DFT results

With HSE, we obtain for AlCoLiNb [P4₂/mmc, #131] a magnetic moment of 0.20 μB per atom.

With rVV10, we obtain for CH₆N₃O₄Re [P-1, #2] (at 6 GPa) an onset of strong absorption (10 per μm) of 3.901 eV, a reflectance at 589 nm of 14.34 %, a refractive index at 589 nm of 2.219, an extinction coefficient at 589 nm of 0.000, a refractive index at 193 nm of 2.081 and an extinction coefficient at 193 nm of 1.079.

With HSE, we obtain for Ca2Y4Au4ZnAgIn6 [Imm2] a calculated band gap of 0.00 eV.

With PET-OMat-S (machine-learned potential), we obtain for F₄Tl₂V [I4/mmm, #139] (-2% biaxial strain in the (110) plane) a volume of 17.9 Å³ per atom.